First-principles data

At the rev-vdW-DF2 level, Pd<sub>3</sub>Rb<sub>2</sub>Se<sub>4</sub> (Fddd, orthorhombic) shows an enthalpy of formation of -0.7 eV/atom.